crystal; space group; case; functional; remark; result
SnSi2CGe2; Imm2; +4.5% shear strain between [001] and [100]; WC; -; "density of states within about 0.2 eV of the Fermi level 0.218 states/eV per atom; energy relative to the unstrained cell 5.449 meV/atom; shear stress 2.121 GPa"
Si₃CGe₂; P3m1; (10-10) in-plane biaxial strain of -1.5%, no out-of-plane cell relaxation; vdW-DF; -; density of states within about 0.2 eV of the Fermi level 0.110 states/eV per atom
HfN; Fm-3m; on the lattice of InN; PBE; -; "density of states within about 0.2 eV of the Fermi level 0.353 states/eV per atom; mean Fermi velocity 9.669 10⁵ m/s"
Ni₄GeSi₃; Pm; -; AM05; -; density of states within about 0.2 eV of the Fermi level 0.272 states/eV per atom
CaCdO2; P4/mmm; on the lattice of CaCuO2; PBE; doubtful: the k-mesh, or the interpolation on it, may be too coarse; density of states within about 0.2 eV of the Fermi level 0.144 states/eV per atom
L10 NiCu; -; -; PBEsol; doubtful; density of states within about 0.2 eV of the Fermi level 1.142 states/eV per atom
Co₃PdGeSi₃; R3; -3.6% strain along [0001], no Poisson relaxation; PBE+rVV10L; -; density of states within about 0.2 eV of the Fermi level 0.420 states/eV per atom
CoNi₆Cu; P4/mmm; +0.8% strain applied along the [001] axis; PBEsol; -; "density of states within about 0.2 eV of the Fermi level 1.171 states/eV per atom; spin polarisation near the Fermi level -71.86 %; largest spin moment on one atom 1.831 μB; energy relative to the unstrained cell 0.290 meV/atom"